DFT results

Crystal	Symmetry	Case	Method	Result	expt.
alpha-PbF2	Pnma	-	PET-MAD-S 1.6 (machine-learned potential)	formation enthalpy -2.6 eV atom⁻¹	formation enthalpy -664 kJ/mol, or -2.294 eV/atom (orthorhombic)
SnSi2CGe2	P3m1	at 10 GPa	GGA-PBEsol	mean density of states in a window of roughly ±0.4 eV centred on EF 0.214 states/eV per atom	-